crystal & space group & system & functional & result \\
\hline
AlBN2 & R3m & at 10 GPa & HSE06@PBE & computed band gap E$_{g}$ 4.46 eV \\
RuRh$_{2}$Co$_{2}$ & I4/mmm & - & MACE-MPA-0 (machine-learned potential) & volume per atom 13.0 Å^3/atom \\